Calculated properties

Calculations on the (010) surface of In6As5Sb in Cm (6.5 Å film) with RPBE+D3 yield a CBM depth below vacuum of 4.34 eV.
With DFT-LDA, we obtain for a (100)-oriented surface of monoclinic CdSiO3 in C2/m, no. 12 (20.2 Å film) a CBM depth below vacuum of 5.48 eV.
With DFT-LDA, we obtain for a (11-20)-oriented surface of trigonal GaInAsBi in P3m1, no. 156 (8.7 Å film) a CBM depth below vacuum of 4.10 eV.
With DFT (PBE), we obtain for a (100)-oriented surface of orthorhombic HgZn2SeTe2 in Imm2, no. 44 (8.6 Å film) a CBM depth below vacuum of 3.92 eV.
With DFT-LDA, we obtain for a sheet of ScBiSb2Se6 (remark: doubtful) a CBM depth below vacuum of 5.21 eV.
With DFT (PBE), we obtain for a (010)-oriented surface of monoclinic MgCdZn2Te4 in Cm, no. 8 (11.2 Å film) a CBM depth below vacuum of 3.71 eV.
With DFT-LDA, we obtain for a (100)-oriented surface of orthorhombic ordered Sn0.25Ge0.75 in Pmn21, no. 31 (8.4 Å film, hydrogen-capped) a CBM depth below vacuum of 3.71 eV.
Calculations on a (001)-oriented surface of monoclinic HfSnO4 in P2/c, no. 13 (5.3 Å film) with DFT (PBE) yield a CBM depth below vacuum of 3.89 eV.
With r2SCAN+D3(BJ)-ATM, we obtain for the neutral oxygen vacancy (V_O) in a sheet of Tl2O (36-atom cell) a CBM depth below vacuum of 3.75 eV.
Calculations on a (001)-oriented surface of monoclinic HfSiO4 in P21/c, no. 14 (5.0 Å film) with DFT (PBE) yield a CBM depth below vacuum of 2.77 eV.
Calculations on a sheet of epsilon-GaSe (2 layers) with r2SCAN meta-GGA yield a CBM depth below vacuum of 3.78 eV. As measured, GaSe (phase not stated) has an electron affinity of 3.35 eV.
With r2SCAN meta-GGA, we obtain for a (11-20)-oriented surface of trigonal ordered CdS0.5Se0.5 in P3m1, no. 156 (6.3 Å film) a CBM depth below vacuum of 3.91 eV.
With HSE06 hybrid DFT, we obtain for a sheet of rhombohedral Sn3SeS5 in R3, no. 146 (1 layer) (remark: doubtful) a CBM depth below vacuum of 5.06 eV.
With rSCAN, we obtain for a sheet of trigonal ZrSSe in P-3m1, no. 164 (1 layer) (remark: doubtful) a CBM depth below vacuum of 5.28 eV.
Calculations on a sheet of Ge2TeS with SCAN yield a CBM depth below vacuum of 3.40 eV.
Calculations on a (100)-oriented surface of monoclinic GaAlO3 in C2/m, no. 12 (5.8 Å film) with HSE06@PBE yield a CBM depth below vacuum of 3.25 eV.
Calculations on a sheet of BiSb3S3Te3 with DFT (PBE) (remark: doubtful) yield a CBM depth below vacuum of 4.21 eV.
Calculations on a sheet of trigonal ordered Hf0.75Zr0.25Se2 in P-3m1, no. 164 (1 layer) with DFT-LDA yield a CBM depth below vacuum of 5.33 eV.
With DFT (PBE), we obtain for a sheet of HfSSe a CBM depth below vacuum of 4.98 eV.
With PW91, we obtain for a (100)-oriented surface of orthorhombic CsO3Cl in Pmn21, no. 31 (9.8 Å film) a CBM depth below vacuum of 0.76 eV.
With DFT-LDA, we obtain for a sheet of InGaSe2 in Cm (1 layer) (remark: doubtful) a CBM depth below vacuum of 3.99 eV.
Calculations on a sheet of monoclinic Sn3SSe5 in Cm, no. 8 (1 layer) with DFT-LDA (remark: doubtful) yield a CBM depth below vacuum of 5.46 eV.
Calculations on a sheet of BiSbSe2Te with PBE+D3(BJ) yield a CBM depth below vacuum of 4.69 eV.
With DFT (PBE), we obtain for the (100) surface of GaAl2As3 in Imm2 (6.0 Å film) a CBM depth below vacuum of 4.97 eV.